{"formula": "In-Ga-O in the amorphous phase (In:Ga at. ratio 2:1)", "case": "O atom (neighbours Ga at 1.82 Å (which has 3 O), In at 2.12 Å (5 O), In at 2.21 Å (6 O); 3.5 Å from the defect) at an O vacancy (charge +1; the missing O was bonded to 1 In and 2 Ga; nearest metals Ga at 2.1 Å, Ga at 2.5 Å, In at 2.6 Å, In at 3.3 Å and Ga at 3.3 Å)", "xc": "LAK on r2SCAN geometries", "remark": "not checked against measurements; a learned potential made the glass; it may ionize in a larger cell; this form is never the stable one in HSE06", "A_iso(¹⁷O) [MHz]": -31.0, "smallest-magnitude principal value of the ¹⁷O hyperfine tensor [MHz]": -22.8, "oxygen-17 principal hyperfine parameter A of intermediate magnitude [MHz]": -23.5, "largest-magnitude principal value of the ¹⁷O hyperfine tensor [MHz]": -46.6}
{"formula": "a-In-Ga-O (In:Ga = 1:2) containing an O_i defect", "case": "charge 0, as a peroxide ion, with O bonded to Ga at 1.82 Å, and O bonded to Ga at 1.81 Å, Ga at 2.22 Å", "xc": "r2SCAN", "remark": "a learned potential made the glass", "r(O–O) [Å]": 1.536, "wavenumber of the highest harmonic normal mode of the defect in a frozen host [cm-1]": 831, "Bader charge averaged over those O atoms [e]": -0.71}
{"formula": "amorphous Si3N4, surface groups: 4.3 NH2/nm² + 4.3 NH/nm²", "case": "reaction [C2F3O2]* + MoCl5 → Cl* + [C2F3O2]MoCl4 at a full inhibitor layer of CF3COOH (bound by CF3COOH + NH2* → C2O2F3* + NH3; 3.4 per nm²), 1.16 nm² surface unit cell", "xc": "optB88-vdW//r2SCAN+rVV10", "remark": "not checked against measurements; its edge-sharing tetrahedra may be unusually reactive; one patch of a glass that a learned potential made; the slab has a lower form", "energy of the transition state with respect to the separated reactants [eV]": 1.14, "activation barrier from the adsorbed state [eV]": 1.96, "adsorbed-product state energy with respect to the isolated reactants [eV]": -0.41, "energy of the separated products relative to the separated reactants [eV]": 0.30}
{"formula": "orthorhombic yttrium trifluoride", "case": "substitutional germanium impurity at the yttrium site, best-case growth conditions for incorporation, μ_Ge = 0 eV and μ_Y = -7.87 eV with the elemental standard states as zero", "xc": "r2SCAN with HSE06 band edges", "remark": "an unsure finite-size correction; not checked against measurements", "formation energy E_f of the defect with charge -3 for a Fermi level at the top of the valence band [eV]": 24.65}
{"formula": "wurtzite AlN with Sc on 33.3% of the cation sites", "case": "(0001) film at -3% biaxial strain, one quasi-random Al32Sc16N48 cell, single domain", "xc": "r2SCAN+rVV10", "remark": "not checked against measurements", "stiffness coefficient C11 [GPa]": 340, "stiffness coefficient C12 [GPa]": 171, "stiffness coefficient C13 [GPa]": 140, "stiffness coefficient C33 [GPa]": 294, "stiffness coefficient C44 [GPa]": 79}
{"formula": "Ti(CH3)2* dissociation into Ti(CH3)* + CH3* on the silicon-terminated (210) surface of TiSi (b < c < a setting)", "xc": "RPBE//rev-vdW-DF2", "activation barrier relative to the adsorbed reactant [eV]": 1.14}
{"formula": "an O vacancy in amorphous In-Zn oxide (In:Zn = 5:1)", "case": "174-atom sample no. 5, Fermi level at the conduction band minimum, against ½O2", "xc": "HSE06 (relaxed in HSE06)", "remark": "a learned potential made the glass; not checked against measurements", "lowest defect formation energy over all sites, charge state 0 [eV]": 2.18}
{"formula": "Si0.5Ge0.5(100)-(2×1) with one H per dimer atom, after substituting I for 0.8 H per nm²", "case": "surface unit cell of 1.23 nm²", "xc": "rev-vdW-DF2//r2SCAN+rVV10", "remark": "one random arrangement of the alloy; r2SCAN+rVV10 missed its lab check on level shifts", "E_vac(modified) − E_vac(unmodified), each relative to the potential deep in the slab [eV]": 0.28}
{"formula": "non-crystalline In–Ga–Zn oxide with [In]:[Ga]:[Zn] = 3:1:2", "case": "O atom (bonded to 3 In and 1 Ga; 3.36 Å from the defect) at an O vacancy holding two H (charge 0; as two H on metals; the missing O was bonded to 1 In, 1 Ga and 2 Zn; nearest metals Zn at 1.9 Å, Ga at 1.9 Å, Zn at 2.2 Å, In at 2.8 Å and Ga at 3.4 Å)", "xc": "LAK on r2SCAN geometries", "remark": "such values missed their lab check; a learned potential made the glass; the sign means little, as η is near 1", "oxygen-17 quadrupolar coupling C_Q [MHz]": 2.78}
{"formula": "dinickel silicide (Ni2Si)", "sg": "Pnma, orthorhombic", "case": "(111) facet, outer planes as cut: Ni/Ni/Si/Si at depths of 0.0/0.2/0.7/0.9 Å, axes: 5.0 × 3.7 × 7.0 Å", "xc": "r2SCAN+rVV10//rev-vdW-DF2", "remark": "not checked against measurements", "vacuum work function [eV]": 4.78, "expt.": "Ni2Si (Pnma): work function 4.94 eV"}
{"formula": "amorphous HfO2 with 6.7 OH groups/nm²", "case": "C atom (bonded to 3 H and C) of intact adsorbed MeCHO, adsorption density 0.84 nm⁻²", "xc": "HSE06 ΔSCF on r2SCAN+rVV10 geometries", "remark": "its lab check passed, but had no case like this; one small patch, and a learned potential made the glass; a bond of the surface opens", "C 1s core-electron binding energy (CEBE) from the adsorbate-free substrate's vacuum level on a scale anchored to one measured line [eV]": 289.61}
{"formula": "C54-titanium disilicide", "case": "titanium vacancy neighboring a substitutional manganese impurity at the titanium site, at the lowest point of the migration energy curve", "xc": "r2SCAN", "remark": "a rival form or path lies close; not checked against measurements", "lowest principal elastic dipole moment (positive sign: defect expands the lattice) [eV]": -13.1, "median of the three elastic dipole tensor eigenvalues (positive when the crystal tends to expand) [eV]": -9.5, "largest eigenvalue of the defect force-dipole tensor (positive when the defect expands the lattice) [eV]": -6.1}